Calculated properties

When monoclinic MoB2O6(20-1) [C2] is calculated with r2SCAN (remark: may be polar), the surface energy σ is 0.83 J/m2. When orthorhombic In5As3Se3 [Pmm2] is calculated with phonons at Γ and the response to a field (r²SCAN+rVV10), the DC dielectric constant specified in the AMSET settings is 13.2 and the effective polar optical phonon energy is 17 meV. We ran r²SCAN+rVV10 on monoclinic intermetallic Cd2InBi5 [Cm] and found that its mean atomic volume is 29.6 A^3/atom. We ran r2SCAN on monoclinic hafnium telluride Hf2Te [C2/m] and found that its bulk resistivity at room temperature is 116.0 μΩ cm. We ran r2SCAN on tetragonal beryllium platinum sulfide BePt4S5 [I-4m2] and found that its mean atomic volume is 17.8 A^3/atom. We ran r2SCAN on rhombohedral intermetallic PdCu4Cd4In [R3m] and found that its bulk modulus is 108 GPa. We ran r²SCAN+D4 on orthorhombic plutonium telluride Pu2Te5 [Cmcm] and found that its theoretical density is 8.81 g/cm3, its energy relative to the most stable decomposition products is 4 meV/atom and its density of states at the Fermi energy is 0.68 per eV per atom. We ran r2SCAN on rhombohedral ScZr4C4O [R3m] and found that its ρph(300 K) along the best-conducting direction (r2SCAN, SOC-corrected where applicable) is 26.82 μΩ cm. We ran r2SCAN on Ti10O13N3 [Cm] and found that its G-modulus is 98 GPa and its elastic modulus is 249 GPa. When dolomite-type BaTi(BO3)2 is calculated with r2SCAN, the bulk modulus is 106 GPa. When orthorhombic tungsten molybdenum sulfide WMoS4 [Pmma] (carriers: electrons) is calculated with PBEsol, with HSE06's band energies, the weighted electron mobility is 60 cm²/Vs, the electron transport lifetime τtr is 13 fs, the absolute value of the Seebeck coefficient S at n = 10¹⁸ cm⁻³ (n-type, same model) is 490 μV K⁻¹ and the m*_DOS (electrons, HSE06 bands) is 1.46 m₀. When hexagonal Cr3CN2 [P-6m2] is calculated with r2SCAN, the theoretical density is 6.76 g/cm3, the energy of cohesion is 4.96 eV per atom and the density of states at the Fermi energy is 0.356 per eV per atom.